Computed values

transition-state theory on r²SCAN+rVV10 predicts that the etch step (*O)2SiF2 + CF4(g) → (*O)SiF3 + *OCF3 (CF4 breaking the Si-O back bond; once the site has reacted with 1 HF) on amorphous SiO$_{2}$ surface bearing 4.1 OH per square nanometer (Si site with initial bond lengths Si-F 1.57, 1.58 Å and Si-O 1.60, 1.61 Å, breaking the 1.61 Å bond, 1.45 nm² cell) (remark: this method missed its lab check on barriers; one patch of a glass that a learned potential made; one site of one small amorphous model; the surface is metastable, as it has a lower form) has a common logarithm of the rate in s⁻¹ per empty site for crossing the barrier from the gas at 1 Torr and 25 °C of -42.4, a common logarithm of the rate in s⁻¹ per empty site for crossing the barrier from the gas at 1 Torr and 250 °C of -23.5, a common logarithm of the rate in s⁻¹ per empty site for crossing the barrier from the gas at 1 Torr and 600 °C of -13.2, a log10(k/s⁻¹) for barrier crossing from the adsorbed state at 25 °C of -37.2, a log10(k/s⁻¹) for barrier crossing from the adsorbed state at 250 °C of -16.2 and a log10(k/s⁻¹) for barrier crossing from the adsorbed state at 600 °C of -5.1.
transition-state theory on rev-vdW-DF2//r²SCAN+rVV10 predicts that the etch step (*Si)(*SiH)SiCl2 + Cl2(g) → (*SiH)SiCl3 + *SiCl (Cl2 breaking the Si-Si back bond; once the site has reacted with 1 HCl) on Si(110) with a single hydrogen atom chemisorbed on each first-layer silicon atom (1.25 nm² surface cell) (remark: r2SCAN+rVV10 missed its lab check on barriers; a lower path may exist) has a common logarithm of the rate in s⁻¹ per empty site for crossing the barrier from the gas at 1 Torr and 25 °C of -13.8, a common logarithm of the rate in s⁻¹ per empty site for crossing the barrier from the gas at 1 Torr and 250 °C of -6.8, a common logarithm of the rate in s⁻¹ per empty site for crossing the barrier from the gas at 1 Torr and 600 °C of -2.9, a log10(k/s⁻¹) for barrier crossing from the adsorbed state at 25 °C of -7.9, a log10(k/s⁻¹) for barrier crossing from the adsorbed state at 250 °C of 0.6 and a log10(k/s⁻¹) for barrier crossing from the adsorbed state at 600 °C of 5.1.